First-principles data

At the r²SCAN level, oxygen vacancy in amorphous indium–gallium–zinc oxide (In:Ga:Zn atomic ratio 2:3:1) (32 sampled electron trap sites, EF at the CBM) (remark: a learned potential made the glass; not checked against measurements) shows a percentage of sites favoring the +2 charge state energetically of 78 % and a percentage of sites favoring the 0 charge state energetically of 22 %. According to r²SCAN, an O atom (bonded to 1 In and 3 Zn; 3.68 Å from the defect) at an O vacancy holding one H (charge -1; as H on metal; the missing O was bonded to 1 In, 1 Ga and 2 Zn; nearest metals Ga at 1.9 Å, Zn at 2.0 Å, Zn at 2.3 Å, In at 2.9 Å and Zn at 3.5 Å) in amorphous InGaZnO_x (In/Ga/Zn molar ratio 1/3/6) (remark: such values missed their lab check; a learned potential made the glass; it may ionize in a larger cell; metals trap two of the electrons, and in HSE06 such forms are almost never as stable as charge +1) has a ¹⁷O quadrupole coupling C_Q (eQV_zz/h) of -2.52 MHz and an EFG tensor asymmetry of 0.55. At the CCSD(T)//ωB97X-D3(BJ) level, the gas-phase ion-pair formation e⁻ + AsFBr2 → AsBr2⁺ + F⁻ + e⁻ (remark: not checked against measurements) shows a thermodynamic threshold (T = 0 K) of 9.48 eV. At the r2SCAN+rVV10 level, rock-salt GaN co-doped with 25 at.% Mg and 25 at.% Zr (cation basis) (cell and ions relaxed to zero stress, single Ga₂₄Mg₁₂Zr₁₂N₄₈ SQS cell) shows a crystal volume per cation-sublattice site of 20.80 Å³.